Calculations on Ca₂NH in R3̄m with r²SCAN yield a lattice constant a of 3.557 Å, a lattice constant c of 17.48 Å, a density of 2.476 g/cm³ and a mean distance to the nearest neighbour of 2.462 Å.
Calculations on Zr2Cu4ZnAl in P-3m1 (on the lattice of Zr2Ni4ZnAl) with HSE06 yield a theoretical band gap of 0.00 eV.